## amorphous In-Ga-Zn oxide (In:Ga:Zn = 2:1:1), In atom (with a share of the trapped electrons; neighbours O at 2.14, 2.16 and 2.22 Å; nearest metal In at 2.72 Å; 3.39 Å from the defect) at interstitial H (charge -1; as a hydroxyl; nearest metals Zn at 2.5 Å, Zn at 2.6 Å, Ga at 2.7 Å, In at 2.8 Å and Ga at 3.0 Å)
HSE06 ΔSCF on r2SCAN geometries results
remark: not checked against measurements; a learned potential made the glass; the structure isn't a minimum in HSE06; metals trap two of the electrons, and in HSE06 such forms are almost never as stable as charge +1; includes a lasting rearrangement of the glass; without the cell's charged background, about 0.2 eV higher per unit of positive charge
core-level In 3d binding-energy shift (relative to its element's mean in the defect-free film): 0.03 eV

## SiH2I2 adsorption on hydroxylated hexagonal La2O3(0001), OH coverage 10.0 nm⁻², coverage 0.83 per nm², reacted: split into SiH2I (on O) and I (on La), 1 I-Si bond opened
rev-vdW-DF2//r2SCAN+rVV10 results
remark: not checked against measurements; one of several forms of this termination; the surface is metastable, as it has a lower form; other products may be lower
reactive adsorption energy from the gas (negative if exothermic): -2.92 eV

## 2H-WSe2, zirconium on the tungsten site (ZrW)
DD-RSH-CAM results
remark: less sure for a partly filled d or f shell
transition level above valence band (-1/-2): 0.75 eV
transition level below conduction band (-1/-2): 0.76 eV

## aqueous Si-N scission with the HF/H3O⁺ pair as the etchant (Si(CH3)(NH2)2-NHSiH3 cluster for SiCN), associative route in 1 M pre-associated etchant with 3 extra explicit solvent waters, an alternative to the lowest-lying route located
PBE0-D3(BJ)/SMD//B3LYP-D4 results
remark: this method missed its lab check; ωB97M-V's Si-N barriers are far below those from measured etch rates
Gibbs energy barrier at 25 °C (largest rise from the reactants or any minimum reached first): 41.2 kJ/mol

## NiSi2 (nickel silicide), type-B ledge (close-packed, with a triangular microfacet as its riser) on the (111)-oriented surface, fluorite structure, unreconstructed, terrace ending in a whole Si-Ni-Si layer, one layer high, from the vicinal (221) surface with terraces 11.0 Å wide, second lowest-energy edge termination in PBEsol at midway chemical potentials, whose least coordinated atom is Ni with 4 neighbours, with 1 fewer Si atom per period than the crystal and its terraces would have
LDA on rescaled PBEsol geometries results
remark: the same calculation in r2SCAN+rVV10 missed its lab check
step formation energy per period (chemical potentials midway between the pure elements' limits): 944 meV
step formation energy per length (chemical potentials midway between the pure elements' limits): 249.1 meV/Å
step formation energy per period (Ni-rich, at pure Ni's chemical potential): 599 meV
step formation energy per period (Si-rich, at pure Si's chemical potential): 1290 meV

## α-cristobalite SiO2(101) surface with 4.9 single silanol groups per nm², surface O atom (bonded to Si, and to B of the adsorbate; 0.3 Å below the adsorbate-free surface's top heavy atom) beside the adsorbed product of the step O-BCl2* + NH3 → O-BCl(NH2)* + HCl (earlier: BCl3 binds at O-H and loses Cl as HCl), at a coverage of 0.61/nm²
HSE06 ΔSCF on r2SCAN+rVV10 geometries results
remark: its lab check passed, but had no case like this; the product may have lower forms
core-level O 1s binding energy (from the vacuum level of the adsorbate-free surface, calibrated to one measured line): 538.35 eV
core-level O 1s binding-energy shift (relative to the substrate's own line): 0.39 eV

## amorphous indium gallium zinc oxide (In:Ga:Zn = 2:1:2 in atomic ratio) with interstitial hydrogen, charge +1, hydroxyl O bonded to In at 2.17 and 2.31 Å, next O at 2.66 Å from H
DFT-r2SCAN results
remark: a learned potential made the glass; this method's wavenumbers just missed their lab check
harmonic O-H stretch wavenumber: 3704 cm-1
O-H bond length: 0.969 Å
Bader charge of H: 0.56 e

## Si-doped Σ3 (111)[1-10] symmetric tilt grain boundary of fcc Al, 1 solute atom per 0.83 nm²
DFT-r2SCAN results
remark: only its sign was checked against measurements
Rice-Wang change in the work of separation per solute atom (negative if embrittling) (solute at its most stable site on either fracture surface): -0.10 eV
change in the work of separation per area (solute at its most stable site on either fracture surface): -0.02 J/m²